DFT results

With BEEF-vdW, we obtain for La2In3Sn (space group Cm) a density of states within about 0.2 eV of the Fermi level of 0.696 states/eV per atom.

With DFT-r2SCAN, we obtain for K2PtSe2 (space group Cmc21) (on the lattice of K2PtS2) a calculated smallest direct gap of 1.824 eV.

Calculations on MgV2O5 (space group Cmcm) with DFT-r2SCAN yield a net moment of 0.2 μB per atom.

With PET-MAD-S 1.6 (machine-learned potential), we obtain for Ag2Cu2TiTe4 (space group I-42m) (biaxial ε_∥ = -0.75%, (001) plane) a volume of 27 Å³ per atom.